Simulation summary

With rev-vdW-DF2, we obtain for a 5-layer stack of WSe2 in AbA BcB CaC AcA CbC stacking (registry given bottom first, anions in caps) (remark: not checked against measurements) a lattice constant set equal to that of the freestanding monolayer of 3.299 Å, an interlayer adhesion energy per interface of 22.63 meV Å⁻², an electrostatic potential offset between vacuum plateaus (top minus bottom) of -159.8 mV and a 2D polarization P_z (+z upward, normal to the layers) of -1.415 pC/m. With r2SCAN+rVV10, we obtain for a parallel bilayer of MoSe2 sliding from AbA BcB to AbA CaC stacking (under a vertical pressure of 0.5 GPa, sites lettered from the bottom, anions in capitals) (remark: not checked against measurements) a lattice constant set equal to that of the freestanding monolayer of 3.302 Å, an electrostatic potential step change (top − bottom, in vacuum) of 110.4 mV, a 2D switchable OOP polarization (half the absolute change in dipole moment per area) of 0.489 pC/m, a potential energy barrier for sliding one layer over the other of 18.21 meV per unit cell, an area-normalised energy barrier to interlayer sliding of 1.928 meV Å⁻² and a critical shear stress for interlayer sliding of 508 MPa. Calculations on R-stacked bilayer MoS2 sliding from the AbA BcB to the AbA CaC configuration (out-of-plane pressure of 8 GPa, stacking labeled bottom to top, anions in uppercase) with rev-vdW-DF2 (remark: not checked against measurements) yield a lattice constant set equal to that of the freestanding monolayer of 3.163 Å, an electrostatic potential step change (top − bottom, in vacuum) of 288.6 mV, a 2D switchable OOP polarization (half the absolute change in dipole moment per area) of 1.277 pC/m, a 2D elastic stiffness constant C11 of the monolayer of 137.9 N/m and a 2D elastic stiffness constant C12 of the monolayer of 32.2 N/m. Calculations on a bilayer of MoSSe (Se-Mo-S from the bottom) on WSe2 sliding from AbA BcB to AbA CaC stacking (site letters run upward, cations lowercase and anions uppercase, layers constrained to equal in-plane lattice constants) with rev-vdW-DF2 (remark: not checked against measurements) yield a lattice constant of 3.263 Å, an electrostatic potential step change (top − bottom, in vacuum) of 93.1 mV and a 2D switchable OOP polarization (half the absolute change in dipole moment per area) of 0.412 pC/m. With r2SCAN+rVV10, we obtain for a bilayer of WSSe (S-W-Se from the bottom) on MoSSe (S-Mo-Se from the bottom) sliding from AbA BcB to AbA CaC stacking (sites lettered from the bottom, anions in capitals, strained to a common lattice) (remark: not checked against measurements) a lattice constant of 3.236 Å, a biaxial strain of the MoSSe (S-Mo-Se from the bottom) layer of 0.02 %, a magnitude of the electrostatic potential step across a lone MoSSe layer on this lattice of 0.741 V, a biaxial strain of the WSSe (S-W-Se from the bottom) layer of -0.02 %, a magnitude of the electrostatic potential step across a lone WSSe layer on this lattice of 0.716 V and an electrostatic potential step change (top − bottom, in vacuum) of 102.7 mV. With rev-vdW-DF2, we obtain for a parallel-oriented BN bilayer during a lateral shift of its top layer from Ab Bc to Ab Ca stacking (out-of-plane pressure of 8 GPa, stacking labeled bottom to top, anions in uppercase) (remark: not checked against measurements) a lattice constant set equal to that of the freestanding monolayer of 2.509 Å, an electrostatic potential step change (top − bottom, in vacuum) of -661.1 mV, a 2D switchable OOP polarization (half the absolute change in dipole moment per area) of 2.927 pC/m, a 2D elastic stiffness constant C11 of the monolayer of 290.0 N/m and a 2D elastic stiffness constant C12 of the monolayer of 63.8 N/m. Calculations on a 4-layer stack of WS2 in AbA CaC AbA BcB stacking (sites lettered from the bottom, anions in capitals) with rev-vdW-DF2 (remark: not checked against measurements) yield a lattice constant set equal to that of the freestanding monolayer of 3.170 Å, an interlayer adhesion energy per interface of 22.50 meV Å⁻², an electrostatic potential offset between vacuum plateaus (top minus bottom) of -61.2 mV and a 2D polarization P_z (+z upward, normal to the layers) of -0.542 pC/m. Calculations on a 4-layer stack of H-MoTe2 in AbA CaC AbA BcB stacking (registry given bottom first, anions in caps) with LDA (remark: not checked against measurements) yield a lattice constant set equal to that of the freestanding monolayer of 3.465 Å, an electrostatic potential offset between vacuum plateaus (top minus bottom) of -69.3 mV and a 2D polarization P_z (+z upward, normal to the layers) of -0.614 pC/m. With optB86b-vdW, we obtain for an antiparallel HfS2 bilayer undergoing an interlayer translation from the AbC AcB to the AbC BaC registry (out-of-plane pressure of 2 GPa, stacking labeled bottom to top, anions in uppercase) (remark: not checked against measurements) a lattice constant set equal to that of the freestanding monolayer of 3.612 Å, an electrostatic potential step change (top − bottom, in vacuum) of -100.1 mV, a 2D switchable OOP polarization (half the absolute change in dipole moment per area) of 0.443 pC/m, a 2D elastic stiffness constant C11 of the monolayer of 84.6 N/m and a 2D elastic stiffness constant C12 of the monolayer of 14.8 N/m. Calculations on an antiparallel HfS2/ZrS2 heterobilayer (HfS2 on top) sliding from AbC AcB to AbC BaC stacking (site letters run upward, cations lowercase and anions uppercase, layers constrained to equal in-plane lattice constants) with LDA (remark: not checked against measurements) yield a lattice constant of 3.585 Å, an electrostatic potential step change (top − bottom, in vacuum) of -139.8 mV, a 2D switchable OOP polarization (half the absolute change in dipole moment per area) of 0.619 pC/m, a sliding barrier (out of AbC AcB stacking) of 12.47 meV per unit cell, a sliding barrier per area (out of AbC AcB stacking) of 1.120 meV/Å² and a sliding barrier (out of AbC BaC stacking) of 8.60 meV per unit cell.